Crystal	Symmetry	System	Theory	Remark	Result
sapphire (alumina)	-	substitutional Co impurity at the Al site, defect charge +1, electron spin 1/2, point symmetry ~C3	HSE06	-	total net spin on aluminum atoms 0.01 electrons; total net spin on cobalt atoms 1.08 electrons; total net spin on oxygen atoms -0.09 electrons
wurtzite aluminum nitride	P6₃mc, hexagonal	missing Al atom next to a substitutional Be impurity at the Al site, -1 charge state, S = 3/2, symmetry close to Cs	PBEsol on HSE06 geometries	a state with opposed spins is lower; the ground state is unsure	total net spin on aluminum atoms 0.07 electrons; total net spin on beryllium atoms 0.00 electrons; total net spin on nitrogen atoms 2.93 electrons